Calculated properties

Calculations on AgBiSF2 in Cmcm with r²SCAN shifted to the HSE06 gap + spin-orbit coupling yield an onset of direct absorption at 1 per μm of 3.40 eV, a computed onset above band gap of 0.52 eV, an onset of direct absorption at 10 per μm of 3.61 eV, a direct absorption at 589 nm of 0.00 per μm and an efficiency of an ideal solar cell 0.5 μm thick by direct absorption of 1.4 %.

With r²SCAN+rVV10 shifted to the HSE06 gap, we obtain for K3CuP2S7 in P2_1/c an onset of direct absorption at 1 per μm of 3.56 eV, a computed onset above band gap of 0.13 eV, an onset of direct absorption at 10 per μm of 3.83 eV, a direct absorption at 589 nm of 0.00 per μm and an efficiency of an ideal solar cell 0.5 μm thick by direct absorption of 1.0 %.

Calculations on VOF in Pnma with r²SCAN+U shifted to the HSE06 gap yield an onset of direct absorption at 1 per μm of 3.22 eV, a computed onset above band gap of 0.16 eV, an onset of direct absorption at 10 per μm of 3.89 eV, a direct absorption at 589 nm of 0.00 per μm and an efficiency of an ideal solar cell 0.5 μm thick by direct absorption of 2.5 %.

Calculations on InOCl in Pmmn with r²SCAN+rVV10 shifted to the HSE06 gap yield an onset of direct absorption at 1 per μm of 4.52 eV, a computed onset above band gap of 0.52 eV, an onset of direct absorption at 10 per μm of 4.96 eV, a direct absorption at 589 nm of 0.00 per μm and an efficiency of an ideal solar cell 0.5 μm thick by direct absorption of 0.0 %.

Calculations on K4CoMo4O15 in P-1 with r²SCAN+U shifted to the HSE06 gap yield an onset of direct absorption at 1 per μm of 4.24 eV, a computed onset above band gap of 0.04 eV, an onset of direct absorption at 10 per μm of 5.10 eV, a direct absorption at 589 nm of 0.00 per μm and an efficiency of an ideal solar cell 0.5 μm thick by direct absorption of 0.0 %.

Calculations on CaTeO4 in Pbcn with r²SCAN shifted to the HSE06 gap yield an onset of direct absorption at 1 per μm of 4.83 eV, a computed onset above band gap of 0.48 eV, an onset of direct absorption at 10 per μm of 5.31 eV, a direct absorption at 589 nm of 0.00 per μm and an efficiency of an ideal solar cell 0.5 μm thick by direct absorption of 0.0 %.

With r²SCAN shifted to the HSE06 gap, we obtain for Ba2Zn3F10 in C2/m an onset of direct absorption at 1 per μm of 8.04 eV, a computed onset above band gap of 1.03 eV, an onset of direct absorption at 10 per μm of 8.77 eV, a direct absorption at 589 nm of 0.00 per μm and an efficiency of an ideal solar cell 0.5 μm thick by direct absorption of 0.0 %.

Calculations on Li4MnOF5 in C2/m with r²SCAN+U shifted to the HSE06 gap yield an onset of direct absorption at 1 per μm of 4.21 eV, a computed onset above band gap of 0.30 eV, an onset of direct absorption at 10 per μm of 5.63 eV, a direct absorption at 589 nm of 0.00 per μm and an efficiency of an ideal solar cell 0.5 μm thick by direct absorption of 0.0 %.

With r²SCAN shifted to the HSE06 gap, we obtain for 75R-SiC an onset of direct absorption at 1 per μm of 4.70 eV, a computed onset above band gap of 1.84 eV, an onset of direct absorption at 10 per μm of 5.32 eV, a direct absorption at 589 nm of 0.00 per μm and an efficiency of an ideal solar cell 0.5 μm thick by direct absorption of 0.0 %.

Calculations on C15H14Cl2 in P-1 with r²SCAN+rVV10 shifted to the HSE06 gap yield an onset of direct absorption at 1 per μm of 4.47 eV, a computed onset above band gap of 0.00 eV, an onset of direct absorption at 10 per μm of 4.52 eV, a direct absorption at 589 nm of 0.00 per μm and an efficiency of an ideal solar cell 0.5 μm thick by direct absorption of 0.0 %.

With r²SCAN+U shifted to the HSE06 gap, we obtain for K2Na4Fe2O5 in P4_2/mnm an onset of direct absorption at 1 per μm of 3.29 eV, a computed onset above band gap of 0.31 eV, an onset of direct absorption at 10 per μm of 4.01 eV, a direct absorption at 589 nm of 0.00 per μm and an efficiency of an ideal solar cell 0.5 μm thick by direct absorption of 2.3 %.

Calculations on Cs2Bi2Al2O7 in P-3m1 with r²SCAN shifted to the HSE06 gap yield an onset of direct absorption at 1 per μm of 4.76 eV, a computed onset above band gap of 0.05 eV, an onset of direct absorption at 10 per μm of 5.03 eV, a direct absorption at 589 nm of 0.00 per μm and an efficiency of an ideal solar cell 0.5 μm thick by direct absorption of 0.0 %.

With r²SCAN shifted to the HSE06 gap, we obtain for Rb3PaF8 in I4/mmm an onset of direct absorption at 1 per μm of 6.88 eV, a computed onset above band gap of 0.10 eV, an onset of direct absorption at 10 per μm of 7.00 eV, a direct absorption at 589 nm of 0.00 per μm and an efficiency of an ideal solar cell 0.5 μm thick by direct absorption of 0.0 %.

Calculations on NaLiY2S4 in Imma with r²SCAN shifted to the HSE06 gap yield an onset of direct absorption at 1 per μm of 3.81 eV, a computed onset above band gap of 0.81 eV, an onset of direct absorption at 10 per μm of 3.97 eV, a direct absorption at 589 nm of 0.00 per μm and an efficiency of an ideal solar cell 0.5 μm thick by direct absorption of 1.2 %.

Calculations on AlSeI in Pca2_1 with r²SCAN+rVV10 shifted to the HSE06 gap yield an onset of direct absorption at 1 per μm of 3.90 eV, a computed onset above band gap of 0.05 eV, an onset of direct absorption at 10 per μm of 4.10 eV, a direct absorption at 589 nm of 0.00 per μm and an efficiency of an ideal solar cell 0.5 μm thick by direct absorption of 0.1 %.

With r²SCAN shifted to the HSE06 gap, we obtain for Cs2CdThO4 in P2/m an onset of direct absorption at 1 per μm of 4.09 eV, a computed onset above band gap of 0.48 eV, an onset of direct absorption at 10 per μm of 4.90 eV, a direct absorption at 589 nm of 0.00 per μm and an efficiency of an ideal solar cell 0.5 μm thick by direct absorption of 0.0 %.